Calculated properties

According to DFT-HSE06, a (10-10) film of IrPt2 (thickness ≈ 12 Å, indexed as {211} in the underlying cubic cell, Pd substituted for the outermost Pt) has an average DOS within approximately ±0.2 eV of the Fermi level of 0.950 states/eV per atom.
According to DFT-PBEsol, CeCuAl (space group No. 189) has an average DOS within approximately ±0.2 eV of the Fermi level of 2.522 states/eV per atom, a spin polarization near E_F of 53.50 % and a maximum site-projected spin moment of 0.404 Bohr magnetons.